When Pu2 S6 U1 [Immm, #71] is calculated with DFT-r2SCAN, the mean Bader atomic volume of uranium is 18.7 Å^3, the mean Bader atomic volume of plutonium is 18.6 Å^3 and the mean Bader atomic volume of sulfur is 24.7 Å^3.
When Ba2 Li2 Se5 U1 [C2/m, #12] is calculated with r2SCAN+rVV10, the mean Bader atomic volume of lithium is 3.7 Å^3, the mean Bader atomic volume of barium is 27.5 Å^3, the mean Bader atomic volume of uranium is 21.1 Å^3 and the mean Bader atomic volume of selenium is 37.7 Å^3.
When Fe1 Mn5 O24 P6 [P1, #1] is calculated with r2SCAN+U, the mean Bader atomic volume of manganese is 8.7 Å^3, the mean Bader atomic volume of iron is 7.5 Å^3, the mean Bader atomic volume of phosphorus is 2.8 Å^3 and the mean Bader atomic volume of oxygen is 15.0 Å^3.
We ran DFT-r2SCAN on B2 Ru5 V2 Zr1 [P4/mbm, #127] and found that its mean Bader atomic volume of zirconium is 11.6 Å^3, its mean Bader atomic volume of vanadium is 10.6 Å^3, its mean Bader atomic volume of ruthenium is 16.5 Å^3 and its mean Bader atomic volume of boron is 7.1 Å^3.
We ran DFT-r2SCAN on Al1 La2 Rh1 [Amm2, #38] and found that its mean Bader atomic volume of lanthanum is 25.9 Å^3, its mean Bader atomic volume of rhodium is 30.4 Å^3 and its mean Bader atomic volume of aluminum is 22.5 Å^3.
When Be1 Zr1 [Cmcm, #63] is calculated with DFT-r2SCAN, the mean Bader atomic volume of zirconium is 17.8 Å^3 and the mean Bader atomic volume of beryllium is 12.2 Å^3.
We ran DFT-r2SCAN on K3 Lu1 O7 Si2 [P6$_3$/mmc, #194] and found that its mean Bader atomic volume of potassium is 19.1 Å^3, its mean Bader atomic volume of lutetium is 11.7 Å^3, its mean Bader atomic volume of silicon is 2.8 Å^3 and its mean Bader atomic volume of oxygen is 16.7 Å^3.
We ran r2SCAN+rVV10 on Ba6Bi4O [P4/mnc] and found that its mean Bader atomic volume of barium is 31.8 Å^3, its mean Bader atomic volume of bismuth is 54.7 Å^3 and its mean Bader atomic volume of oxygen is 18.5 Å^3.
We ran DFT-r2SCAN on O9 P3 Y1 [Cc, #9] and found that its mean Bader atomic volume of yttrium is 12.8 Å^3, its mean Bader atomic volume of phosphorus is 2.8 Å^3 and its mean Bader atomic volume of oxygen is 17.8 Å^3.
We ran DFT-r2SCAN on Sr5Ni2Bi [I4/mcm] and found that its mean Bader atomic volume of strontium is 25.2 Å^3, its mean Bader atomic volume of nickel is 38.1 Å^3 and its mean Bader atomic volume of bismuth is 63.1 Å^3.
We ran DFT-r2SCAN on H7 Hf2 Yb1 [I4mm, #107] and found that its mean Bader atomic volume of ytterbium is 13.8 Å^3, its mean Bader atomic volume of hafnium is 13.4 Å^3 and its mean Bader atomic volume of hydrogen is 6.4 Å^3.
We ran DFT-r2SCAN on Al1 S6 Sc1 Y2 [R3, #146] and found that its mean Bader atomic volume of yttrium is 14.9 Å^3, its mean Bader atomic volume of scandium is 10.2 Å^3, its mean Bader atomic volume of aluminum is 4.9 Å^3 and its mean Bader atomic volume of sulfur is 28.9 Å^3.
When O8 Rb1 Ru2 Sr1 [C2/m, #12] is calculated with DFT-r2SCAN, the mean Bader atomic volume of rubidium is 26.6 Å^3, the mean Bader atomic volume of strontium is 17.8 Å^3, the mean Bader atomic volume of ruthenium is 12.5 Å^3 and the mean Bader atomic volume of oxygen is 18.4 Å^3.
When Cu5 Ga2 Y1 [Immm, #71] is calculated with DFT-r2SCAN, the mean Bader atomic volume of yttrium is 15.7 Å^3, the mean Bader atomic volume of copper is 14.6 Å^3 and the mean Bader atomic volume of gallium is 16.2 Å^3.
When Au2 Cl8 Zn1 [C2/c, #15] is calculated with r2SCAN+rVV10, the mean Bader atomic volume of zinc is 10.3 Å^3, the mean Bader atomic volume of gold is 19.0 Å^3 and the mean Bader atomic volume of chlorine is 27.6 Å^3.
We ran DFT-r2SCAN on Bi1 Ga1 Hf2 Pd2 [I-42d, #122] and found that its mean Bader atomic volume of hafnium is 15.6 Å^3, its mean Bader atomic volume of palladium is 23.1 Å^3, its mean Bader atomic volume of gallium is 19.2 Å^3 and its mean Bader atomic volume of bismuth is 27.9 Å^3.
When LiCa2IO6 [P21/c] is calculated with DFT-r2SCAN, the mean Bader atomic volume of lithium is 3.1 Å^3, the mean Bader atomic volume of calcium is 11.6 Å^3, the mean Bader atomic volume of iodine is 8.1 Å^3 and the mean Bader atomic volume of oxygen is 13.8 Å^3.
When C3 Nb1 Ta2 [Immm, #71] is calculated with DFT-r2SCAN, the mean Bader atomic volume of tantalum is 10.7 Å^3, the mean Bader atomic volume of niobium is 10.8 Å^3 and the mean Bader atomic volume of carbon is 11.6 Å^3.
We ran r2SCAN+rVV10 on C$_6$H$_6$NBr [P2$_1$/m, #11] and found that its mean Bader atomic volume of carbon is 10.0 Å^3, its mean Bader atomic volume of hydrogen is 6.7 Å^3, its mean Bader atomic volume of nitrogen is 14.6 Å^3 and its mean Bader atomic volume of bromine is 37.1 Å^3.
We ran DFT-r2SCAN on Th2CH2 [P-3m1] and found that its mean Bader atomic volume of thorium is 22.8 Å^3, its mean Bader atomic volume of carbon is 17.3 Å^3 and its mean Bader atomic volume of hydrogen is 8.3 Å^3.
When Ba1 Ga1 Rh2 Sn1 [I4mm, #107] is calculated with DFT-r2SCAN, the mean Bader atomic volume of barium is 26.3 Å^3, the mean Bader atomic volume of rhodium is 22.0 Å^3, the mean Bader atomic volume of gallium is 18.3 Å^3 and the mean Bader atomic volume of tin is 24.9 Å^3.
We ran r2SCAN+rVV10 on Ag5AuTe4 [C2/m] and found that its mean Bader atomic volume of silver is 19.6 Å^3, its mean Bader atomic volume of gold is 22.4 Å^3 and its mean Bader atomic volume of tellurium is 34.7 Å^3.
We ran r2SCAN+rVV10 on C$_{18}$H$_7$F$_5$ [C2/c, #15] and found that its mean Bader atomic volume of carbon is 10.1 Å^3, its mean Bader atomic volume of hydrogen is 6.9 Å^3 and its mean Bader atomic volume of fluorine is 15.9 Å^3.
We ran r2SCAN+rVV10 on C$_{15}$H$_{15}$FN$_4$O$_2$S$_2$ [P-1, #2] and found that its mean Bader atomic volume of carbon is 9.0 Å^3, its mean Bader atomic volume of hydrogen is 6.1 Å^3, its mean Bader atomic volume of oxygen is 16.3 Å^3, its mean Bader atomic volume of nitrogen is 13.2 Å^3, its mean Bader atomic volume of sulfur is 27.6 Å^3 and its mean Bader atomic volume of fluorine is 16.6 Å^3.
We ran DFT-r2SCAN on Au1 Ga1 Hf1 [P-6m2, #187] and found that its mean Bader atomic volume of hafnium is 14.5 Å^3, its mean Bader atomic volume of gold is 23.8 Å^3 and its mean Bader atomic volume of gallium is 16.1 Å^3.
When Al1 O6 Pd1 Sr2 [I4/m, #87] is calculated with DFT-r2SCAN, the mean Bader atomic volume of strontium is 15.0 Å^3, the mean Bader atomic volume of palladium is 10.0 Å^3, the mean Bader atomic volume of aluminum is 3.1 Å^3 and the mean Bader atomic volume of oxygen is 11.9 Å^3.
When Se1 Y1 [P6$_3$/mmc, #194] is calculated with DFT-r2SCAN, the mean Bader atomic volume of yttrium is 16.3 Å^3 and the mean Bader atomic volume of selenium is 31.9 Å^3.
We ran DFT-r2SCAN on C6 K2 N6 Pt1 [P-31m, #162] and found that its mean Bader atomic volume of potassium is 21.5 Å^3, its mean Bader atomic volume of platinum is 14.4 Å^3, its mean Bader atomic volume of carbon is 11.3 Å^3 and its mean Bader atomic volume of nitrogen is 24.4 Å^3.
When Au1 H1 K2 [Cmcm, #63] is calculated with r2SCAN+rVV10, the mean Bader atomic volume of potassium is 23.9 Å^3, the mean Bader atomic volume of gold is 38.6 Å^3 and the mean Bader atomic volume of hydrogen is 25.6 Å^3.
We ran r2SCAN+rVV10 on 4H-NbSe2 [P-6m2] and found that its mean Bader atomic volume of niobium is 13.9 Å^3 and its mean Bader atomic volume of selenium is 26.6 Å^3.
We ran r2SCAN+rVV10 on Cl2 Pa1 Te2 [C2/m, #12] and found that its mean Bader atomic volume of protactinium is 20.1 Å^3, its mean Bader atomic volume of tellurium is 36.9 Å^3 and its mean Bader atomic volume of chlorine is 29.2 Å^3.
When Ca2PdZn16 [R3m] is calculated with DFT-r2SCAN, the mean Bader atomic volume of calcium is 13.9 Å^3, the mean Bader atomic volume of palladium is 19.2 Å^3 and the mean Bader atomic volume of zinc is 15.8 Å^3.